Simulation summary

According to PBE0-D3(BJ)//ωB97X-D3(BJ), gaseous Ni(CO)3 (name: tricarbonylnickel) (remark: the double hybrid and the other functionals disagree) has an adiabatic ionization energy of 7.85 eV.
According to r2SCAN-D4//ωB97X-D3(BJ), gaseous Al(NEtMe)3 (name: tris(ethylmethylamido)aluminium) (remark: not checked against measurements) has an adiabatic ionization energy of 7.05 eV.
According to r2SCAN-D4//ωB97X-D3(BJ), gaseous GaH2Me (name: dihydrido(methyl)gallium) (remark: not checked against measurements) has an adiabatic ionization energy of 9.17 eV, an adiabatic electron affinity of 0.23 eV and an anion vertical detachment energy of 0.87 eV.
At the ωB97M-V//ωB97X-D3(BJ) level, gaseous Cr(O)Me2 (name: dimethyloxochromium) (remark: not checked against measurements) shows an adiabatic ionization energy of 8.64 eV.
At the ωB97M-V//ωB97X-D3(BJ) level, gaseous CH2I (name: iodomethyl radical) shows an adiabatic ionization energy of 8.35 eV.
According to r2SCAN-D4//ωB97X-D3(BJ), gaseous AlH3 (name: aluminium trihydride) has an adiabatic ionization energy of 10.17 eV.
According to r2SCAN-D4//ωB97X-D3(BJ), gaseous cyclohexene has an adiabatic ionization energy of 8.43 eV.
At the PBE0-D3(BJ)//ωB97X-D3(BJ) level, gaseous La(NH2) (name: amidolanthanum) (remark: not checked against measurements) shows an adiabatic ionization energy of 5.22 eV, a vertical electron affinity of 0.48 eV, an adiabatic electron affinity of 0.51 eV and an anion vertical detachment energy of 0.58 eV.
According to r2SCAN-D4//ωB97X-D3(BJ), gaseous PHCl2 (name: dichlorophosphine) (remark: not checked against measurements) has an adiabatic ionization energy of 9.39 eV, an adiabatic electron affinity of 1.50 eV and an anion vertical detachment energy of 3.68 eV.
At the CCSD(T)//ωB97X-D3(BJ) level, gaseous C2H (name: ethynyl radical) shows an adiabatic ionization energy of 11.59 eV and an adiabatic electron affinity of 2.98 eV.
According to CCSD(T)//ωB97X-D3(BJ), gaseous BHBr (name: bromohydridoboron) has an adiabatic ionization energy of 7.44 eV.
According to PBE0-D3(BJ)//ωB97X-D3(BJ), gaseous ZnEtF (name: ethylfluorozinc) (remark: not checked against measurements) has an adiabatic ionization energy of 9.69 eV.
According to PBE0-D3(BJ)//ωB97X-D3(BJ), gaseous CoCp(CO)(N2) (name: carbonyl(cyclopentadienyl)(dinitrogen)cobalt) (remark: not checked against measurements; the double hybrid and the other functionals disagree; a ground state's spin is unsure) has an adiabatic ionization energy of 6.69 eV and a vertical electron affinity of 0.26 eV.
According to PBE0-D3(BJ)//ωB97X-D3(BJ), gaseous NiOF (name: fluorooxonickel) (remark: not checked against measurements; the double hybrid and the other functionals disagree; a ground state's spin is unsure) has an adiabatic ionization energy of 11.50 eV.
At the ωB97M-V//ωB97X-D3(BJ) level, gaseous GeH(NMe3) (name: hydrido(trimethylamine)germanium) (remark: not checked against measurements) shows an adiabatic ionization energy of 5.91 eV.
At the ωB97M-V//ωB97X-D3(BJ) level, gaseous Ta(NEtMe) (name: (ethylmethylamido)tantalum) (remark: not checked against measurements; a ground state's spin is unsure) shows an adiabatic ionization energy (the cation is rearranged) of 6.56 eV.
According to ωB97M-V//ωB97X-D3(BJ), gaseous Cr(CO)5 (name: pentacarbonylchromium) (remark: far from the other functionals; a ground state's spin is unsure) has an adiabatic ionization energy of 7.45 eV.
At the ωB97M-V//ωB97X-D3(BJ) level, gaseous GeH(tBu) (name: (tert-butyl)hydridogermanium) (remark: not checked against measurements) shows an adiabatic ionization energy of 7.75 eV.
At the ωB97M-V//ωB97X-D3(BJ) level, gaseous PBr3 (name: phosphorus tribromide) (remark: not checked against measurements) shows an adiabatic ionization energy of 9.37 eV, a vertical electron affinity of 0.22 eV, an adiabatic electron affinity of 1.61 eV and an anion vertical detachment energy of 3.60 eV.
At the r2SCAN-D4//ωB97X-D3(BJ) level, gaseous GeCl2I2 (name: dichlorodiiodogermane) (remark: not checked against measurements) shows an adiabatic ionization energy of 9.40 eV and an adiabatic electron affinity of 2.63 eV.
At the CCSD(T)//ωB97X-D3(BJ) level, gaseous PCl2Br (name: bromodichlorophosphine) (remark: not checked against measurements) shows an adiabatic ionization energy of 9.63 eV, an adiabatic electron affinity of 1.47 eV and an anion vertical detachment energy of 3.72 eV.
At the CCSD(T)//ωB97X-D3(BJ) level, gaseous O2 (name: oxygen) shows an adiabatic ionization energy of 12.03 eV and an adiabatic electron affinity of 0.40 eV.
At the CCSD(T)//ωB97X-D3(BJ) level, gaseous MgI2 (name: magnesium diiodide) (remark: not checked against measurements) shows an adiabatic ionization energy of 9.67 eV, a vertical electron affinity of 0.54 eV, an adiabatic electron affinity of 1.30 eV and an anion vertical detachment energy of 1.97 eV.
At the r2SCAN-D4//ωB97X-D3(BJ) level, gaseous RuO2F (name: fluorodioxoruthenium) (remark: not checked against measurements; the double hybrid and the other functionals disagree; a ground state's spin is unsure) shows an adiabatic ionization energy of 10.59 eV.
At the r2SCAN-D4//ωB97X-D3(BJ) level, gaseous TaI5 (name: tantalum pentaiodide) (remark: not checked against measurements) shows an adiabatic ionization energy (the cation is rearranged) of 8.07 eV and an adiabatic electron affinity of 2.88 eV.
At the PBE0-D3(BJ)//ωB97X-D3(BJ) level, gaseous GaCl2(NH2) (name: amidodichlorogallium) (remark: not checked against measurements) shows an adiabatic ionization energy of 9.70 eV, an adiabatic electron affinity of 1.17 eV and an anion vertical detachment energy of 2.68 eV.
At the ωB97M-V//ωB97X-D3(BJ) level, gaseous MoCp2F (name: bis(cyclopentadienyl)fluoromolybdenum) (remark: not checked against measurements) shows an adiabatic ionization energy of 6.09 eV, a vertical electron affinity of 0.33 eV, an adiabatic electron affinity of 0.75 eV and an anion vertical detachment energy of 1.01 eV.
At the CCSD(T)//ωB97X-D3(BJ) level, gaseous IrCl3(NH2) (name: amidotrichloroiridium) (remark: not checked against measurements) shows an adiabatic ionization energy of 8.97 eV and a vertical electron affinity of 3.45 eV.
At the B2GP-PLYP-D3(BJ)//ωB97X-D3(BJ) level, gaseous CClI3 (name: chlorotriiodomethane) (remark: not checked against measurements) shows an adiabatic ionization energy (the cation is rearranged) of 8.98 eV, a vertical electron affinity of 1.34 eV, an adiabatic electron affinity of 1.89 eV and an anion vertical detachment energy of 2.61 eV.
At the ωB97M-V//ωB97X-D3(BJ) level, gaseous Ge(SiMe3)Cl3 (name: trichloro(trimethylsilyl)germane) (remark: not checked against measurements) shows an adiabatic ionization energy of 9.11 eV, an adiabatic electron affinity of 1.20 eV and an anion vertical detachment energy of 3.07 eV.
According to ωB97M-V//ωB97X-D3(BJ), gaseous Mo(C2H4)(CO)5 (name: pentacarbonyl(ethylene)molybdenum) (remark: not checked against measurements; far from the other functionals) has an adiabatic ionization energy of 7.45 eV.
At the PBE0-D3(BJ)//ωB97X-D3(BJ) level, gaseous ZrCl(OMe) (name: chloro(methoxo)zirconium) (remark: not checked against measurements; a ground state's spin is unsure) shows an adiabatic ionization energy of 6.44 eV, a vertical electron affinity of 0.76 eV and an adiabatic electron affinity of 0.88 eV.